Computed values

Within r2SCAN meta-GGA, NpSc3Na4S8 in R-3m is found to have a hole mass (in the ab plane) of 0.80 m_e. Within r²SCAN+rVV10, RuCaF6 in C2/m is found to have a hole mass (along [101]) of 6.5 m_e.